Calculations on Ru(CH$_{3}$C(CH$_{2}$)C(CH$_{2}$)CH$_{2}$)(CO)$_{3}$/Ru(10$\bar{1}$5) with rev-vdW-DF2 (remark: this method missed its lab check; some starts fell apart, so it may be short-lived) yield a formation energy w.r.t. Ru(s) + CH$_{4}$(g) + H$_{2}$O(g) + H$_{2}$(g) of 6.77 eV.
With HISS, we obtain for chlorine interstitial (Cl_i) in amorphous InGaZnO$_{4}$ (where at net charge -1 it sits as a chloride ion forming 2.57 Å, 2.71 Å and 2.99 Å Cl–In bonds, electron chemical potential at the CBM, referred to (1/2)Cl$_{2}$) (remark: a learned potential made the glass; not checked against measurements; one site in one model) a defect formation energy, q = -1 of -1.64 eV.
With RPBE//rev-vdW-DF2, we obtain for SiH$_{3}$ on (CH$_{3}$)$_{3}$CN-precovered Mo(110) (1.7 (CH$_{3}$)$_{3}$CN/nm²) (lateral cell area: 1.75 nm²) (remark: the same calculation in rev-vdW-DF2 missed its lab check on clean surfaces; an adsorbed state may be short-lived) a ΔE$_{form}$ (ref. SiH$_{4}$(g) and H$_{2}$(g)) of -1.63 eV.
With HSE06, we obtain for one added water molecule (whole or as two hydroxyls) in amorphous Ga-Zn oxide (Ga:Zn = 5:1) (at a site beside a void where it rests at charge 0 as two hydroxyls, with O bonded to Ga at 1.93 Å, Ga at 2.10 Å, and O bonded to Ga at 1.90 Å, Ga at 1.97 Å, Fermi level at the conduction band minimum, against water vapour) (remark: a learned potential made the glass; not checked against measurements, and a related check on crystals missed; without dispersion; one site in one model) a defect formation energy, q = 0 of 0.19 eV.
With r2SCAN, we obtain for a substitutional fluorine impurity (F_O) in amorphous In$_{2}$O$_{3}$ (site average, E$_{F}$ at the conduction-band edge, referenced to ½F$_{2}$ and ½O$_{2}$) (remark: a learned potential made the glass; not checked against measurements; some sites trap no further electrons) a defect formation energy, q = +1 of -1.70 eV.
Calculations on RhH(PF$_{3}$)/RhAl(110) with mixed Al/Rh termination with optB88-vdW//rev-vdW-DF2 (remark: the same calculation in rev-vdW-DF2 missed its lab check) yield a formation energy w.r.t. Rh(s) + HF(g) + PH$_{3}$(g) + H$_{2}$(g) of -3.08 eV.
Calculations on V_O containing one H in amorphous In_1Ga_1Zn_4O_x (local environment 1 Ga + 2 Zn, mean of 3 sites, E$_{F}$ at the CB minimum, energy references ½O$_{2}$ and ½H$_{2}$) with HSE06 (remark: a learned potential made the glass; not checked against measurements) yield a defect formation energy, q = +1 of 3.51 eV.
Calculations on SiBrCH$_{3}$ on Si-terminated hexagonal MoSi$_{2}$(10$\bar{1}$1) with r2SCAN+rVV10//rev-vdW-DF2 (remark: the same calculation in rev-vdW-DF2 missed its lab check; some starts fell apart, so it may be short-lived) yield a ΔE$_{f}$ [CH$_{4}$(g)/SiH$_{4}$(g)/HBr(g)/H$_{2}$(g) reference] of -1.69 eV.
Calculations on an interstitially incorporated N$_{2}$ molecule in amorphous indium-zinc oxide (In:Zn molar ratio of 1:2) (site: beside a void, species at charge 0: N$_{2}$ molecule, metal bonds: none for one N and Zn at 2.29 Å for the other, Fermi level: CBM, reference: N$_{2}$ gas) with HISS (remark: a learned potential made the glass; not checked against measurements; without dispersion; one site in one model) yield a defect formation energy, q = 0 of 2.67 eV.
Calculations on SiH2 adsorbed on Si-terminated ZrSi2(021) (axes c < a < b) with r2SCAN+rVV10//rev-vdW-DF2 (remark: the same calculation in rev-vdW-DF2 missed its lab check) yield a ΔE$_{form}$ (ref. SiH$_{4}$(g) and H$_{2}$(g)) of -0.95 eV.
With HISS, we obtain for F interstitial in amorphous In-Ga-O (In:Ga = 1:5) (site where it relaxes to a fluoride ion in charge state -1, F coordinated to two Ga atoms at 1.93 and 1.99 Å, E$_{F}$ at the CBM, relative to ½F$_{2}$) (remark: a learned potential made the glass; not checked against measurements; one site in one model) a defect formation energy, q = -1 of -4.11 eV.
With RPBE//rev-vdW-DF2, we obtain for CH$_{2}$CH/CoSi(100) with mixed Co/Si termination (remark: the same calculation in rev-vdW-DF2 missed its lab check) a ΔE$_{form}$ (ref. CH$_{4}$(g) and H$_{2}$(g)) of 2.12 eV.